Calculated properties

Crystal	Functional	Remark	Log10 of the reaction probability per collision (100 °C, high-pressure limit)	Log10 of the reaction probability per collision (200 °C, high-pressure limit)	Log10 of the reaction probability per collision (300 °C, high-pressure limit)	Log10 of the reaction probability per collision (400 °C, high-pressure limit)
the gas-phase protolysis BCl3 + CH3CH(CH3)OH → BCl2OCH(CH3)2 + HCl	transition-state theory with Eckart tunneling on ωB97M-V//ωB97X-D3(BJ)	this method missed its lab check on rates	-7.4	-7.1	-6.8	-6.6